Simulation summary

r2SCAN+rVV10 gives SrPbO2 in Pmc21, no. 26 an average bond length from Sr to its 4 closest atoms of 2.582 Å.